Computed values

TiMoCN in R3̄m / PET-OMAD-S (machine-learned potential) / ΔHf -0.8 eV per atom
Zn₆TiO₈ in Fm3̄m / LDA+U (remark: without LO-TO splitting) / ω_max(Γ) 632 cm^-1
Cd3BeN2O in P4/mmm / AM05 (remark: doubtful: it includes the strain energy of another functional's geometry) / ΔHf -0.1 eV per atom
Sn₃AuN in Pm3̄m / MACE-MPA-0 (machine-learned potential) (remark: without LO-TO splitting) / ω_max(Γ) 106 cm^-1
Ta₂CSi in Pmc2₁ / r2SCAN meta-GGA / density of electronic states g(E) within roughly 0.2 eV on either side of the Fermi level 0.295 states/eV per atom
half-Heusler MgPtSb, (110) in-plane biaxial strain of +1%, no out-of-plane cell relaxation / HSE06 hybrid DFT / density of electronic states g(E) within roughly 0.2 eV on either side of the Fermi level 0.355 states/eV per atom / average vF 9.378 10⁵ m/s / strain energy Es 2.960 meV/atom / mean in-plane stress σ∥ (positive = tensile) 2.268 GPa
Ag2AlGaS2Te2 in P1 / PET-MAD-S 1.6 (machine-learned potential) / bulk modulus B0 52 GPa
ordered GaP₀.₂As₀.₈ in I4̄m2 / GGA-PBEsol / aggregate shear-wave velocity VS 2.972 km s⁻¹ / Debye temperature from elastic constants 349.6 K